Simulation summary

Formula; Case; Functional; Outward z-displacement of TiCl at time 157.31 fs [angstrom]
clean TiN(100) surface after addition of 5.6 Cl/nm²; recoil ejection of TiCl from the surface, 8.294 eV center-of-mass recoil of TiCl along the outward normal, with its Ti atom 2.25 Å below the highest atom and 5 Ti-N bonds to the substrate, cell area 0.71 nm², T = 0 K, one trajectory; r²SCAN molecular dynamics; 3.52